{"formula": "V_O + NH complex near the a-Al2O3/a-InGaZnO4 interface", "case": "2.4 angstroms inside the InGaZnO4 (amorphous) from interface 1", "xc": "HISS", "remark": "one site in one model; shallow levels aren't counted", "stable charge state at the VBM of amorphous InGaZnO4 [e]": 2, "stable charge state at the CBM of amorphous InGaZnO4 [e]": 0.00}